formula, symmetry, functional, volume [Å³/atom]
Hg2GeSiP4, I-4, MACE-MPA-0+D3(BJ) (machine-learned potential), 22
monoclinic Te2BiAsCl2, "Cm, #8", r2SCAN+D3(BJ), 30